DFT results

Nb3Al on amorphous SiO2 by r²SCAN with HSE06 band edges (remark: a learned potential made the glass; doubtful) -> p-type Schottky barrier height 5.35 eV
monolayer BiOCl on Mo(110) by r²SCAN+rVV10 with HSE06 band edges (remark: the sheet didn't stay whole; this method failed a lab check: a barrier's change between two contacts, against spectra) -> p-type Schottky barrier height 3.68 eV
interface between W3Pt and a-ZrO2 by r²SCAN with HSE06 band edges (remark: a learned potential made the glass; doubtful) -> p-type Schottky barrier height 3.72 eV
NbTa on amorphous HfO2 by r²SCAN with HSE06 band edges (remark: a learned potential made the glass; doubtful) -> p-type Schottky barrier height 4.15 eV